monoclinic KPdSn in No. 11 by r2SCAN → crystal density 4.94 g/cc, decomposition energy (negative if stable) -27 meV per atom, atomisation energy per atom 3.18 eV/atom, D(E_F) 0.21 per eV per atom
vacancy-ordered double perovskite Cs2TiCl6 by r2SCAN+rVV10 → crystal density 3.34 g/cc, decomposition energy (negative if stable) -73 meV per atom, atomisation energy per atom 3.83 eV/atom [experiment: density 3.28 g/cm³ (298 K)]
orthorhombic Ba3NbAs3O in No. 62 by r2SCAN+rVV10 → crystal density 4.89 g/cc, decomposition energy (negative if stable) -49 meV per atom, atomisation energy per atom 4.88 eV/atom
hexagonal LiAg3 in No. 194 by r2SCAN → crystal density 8.26 g/cc, atomisation energy per atom 2.66 eV/atom, D(E_F) 0.305 per eV per atom
cubic LiMgIrAl in No. 216 by r2SCAN → crystal density 7.20 g/cc, decomposition energy (negative if stable) -5 meV per atom, atomisation energy per atom 4.09 eV/atom, D(E_F) 0.31 per eV per atom
orthorhombic Na6Te5 in No. 44 by r2SCAN → crystal density 3.72 g/cc, decomposition energy (negative if stable) 111 meV per atom, atomisation energy per atom 2.45 eV/atom
cubic KCl3 in No. 205 by r2SCAN+rVV10 → crystal density 2.15 g/cc, decomposition energy (negative if stable) 15 meV per atom, atomisation energy per atom 2.48 eV/atom
rhombohedral TiWC2 in No. 166 by r2SCAN → crystal density 10.42 g/cc, atomisation energy per atom 7.47 eV/atom, D(E_F) 0.29 per eV per atom
SiHCl in P21/m by rev-vdW-DF2 → crystal density 1.75 g/cc, decomposition energy (negative if stable) 69 meV per atom
cubic ScOs in No. 221 by r2SCAN → crystal density 11.86 g/cc, atomisation energy per atom 6.42 eV/atom, D(E_F) 1.133 per eV per atom
TiSi5N8 in I-4 by r2SCAN → crystal density 3.55 g/cc, decomposition energy (negative if stable) 165 meV per atom, atomisation energy per atom 5.92 eV/atom
triclinic Li3BiBrCl5 in No. 1 by PBEsol → crystal density 3.61 g/cc
NaBeAlN2 in P2/m by r2SCAN → crystal density 2.85 g/cc, decomposition energy (negative if stable) 29 meV per atom, atomisation energy per atom 4.68 eV/atom
orthorhombic Cs2RbAlAs2 in No. 72 by r2SCAN+rVV10 → crystal density 4.15 g/cc, decomposition energy (negative if stable) 1 meV per atom, atomisation energy per atom 2.72 eV/atom
tetragonal TiTa4C5 in No. 139 by r2SCAN → crystal density 12.63 g/cc, decomposition energy (negative if stable) 13 meV per atom, atomisation energy per atom 8.24 eV/atom, D(E_F) 0.30 per eV per atom
tetragonal Rb2ZrS2Cl2 in No. 139 by r2SCAN → crystal density 3.17 g/cc, atomisation energy per atom 4.23 eV/atom
hexagonal YbZnSi in No. 187 by r2SCAN → crystal density 7.40 g/cc, decomposition energy (negative if stable) 27 meV per atom, atomisation energy per atom 3.30 eV/atom, D(E_F) 1.47 per eV per atom
tetragonal Sr2Se in No. 129 by PBE → crystal density 3.52 g/cc, decomposition energy (negative if stable) 72 meV per atom, atomisation energy per atom 3.26 eV/atom, D(E_F) 0.52 per eV per atom
Be2PtSe3 in P-4m2 by r2SCAN → crystal density 6.67 g/cc, decomposition energy (negative if stable) 26 meV per atom, atomisation energy per atom 4.22 eV/atom
tetragonal TbNi2Sn2 in No. 129 by r2SCAN → crystal density 8.93 g/cc, D(E_F) 0.54 per eV per atom
tetragonal SmCo2N2 in No. 139, ISPIN = 1 by r2SCAN → crystal density 8.92 g/cc, D(E_F) 0.61 per eV per atom
Li4(CN2)S in P4/mmm by r2SCAN+rVV10 → crystal density 1.58 g/cc, decomposition energy (negative if stable) 26 meV per atom, atomisation energy per atom 4.38 eV/atom
rhombohedral CaMg4Sb2Te2 in No. 166 by optB86b-vdW → crystal density 4.28 g/cc, decomposition energy (negative if stable) 34 meV per atom
cubic Ca4NiCd in No. 216 by r2SCAN → crystal density 3.12 g/cc, decomposition energy (negative if stable) 46 meV per atom, atomisation energy per atom 2.46 eV/atom, D(E_F) 0.76 per eV per atom
tetragonal PbGaI5 in No. 85 by r2SCAN → crystal density 4.83 g/cc, decomposition energy (negative if stable) 31 meV per atom, atomisation energy per atom 2.34 eV/atom
tetragonal Cs2CrSnBr6 in No. 123 by r2SCAN+rVV10 → crystal density 4.47 g/cc, decomposition energy (negative if stable) 48 meV per atom, atomisation energy per atom 3.15 eV/atom
NaTi2O2N in P-3m1 by r2SCAN → crystal density 4.50 g/cc, decomposition energy (negative if stable) -39 meV per atom, atomisation energy per atom 5.98 eV/atom, D(E_F) 0.28 per eV per atom
BrF5 in Cmc21 by r2SCAN+rVV10 → crystal density 3.39 g/cc, decomposition energy (negative if stable) 6 meV per atom, atomisation energy per atom 2.02 eV/atom [experiment: density 3.09 g/cm³ (212 K)]
rhombohedral HgGeF6 in No. 148 by r2SCAN → crystal density 6.00 g/cc, decomposition energy (negative if stable) -92 meV per atom, atomisation energy per atom 3.48 eV/atom
rhombohedral Ba2C6As in No. 166 by r2SCAN+rVV10 → crystal density 4.58 g/cc, decomposition energy (negative if stable) -5 meV per atom, atomisation energy per atom 6.42 eV/atom, D(E_F) 0.18 per eV per atom
tetragonal Y2O2Te in No. 139 by r2SCAN → crystal density 5.84 g/cc, atomisation energy per atom 6.49 eV/atom
cubic MoAl4 in No. 229 by r2SCAN → crystal density 3.34 g/cc, decomposition energy (negative if stable) 249 meV per atom, atomisation energy per atom 4.05 eV/atom [experiment: MoAl4 (Cm): density 4.287 g/cm³ (X-ray)]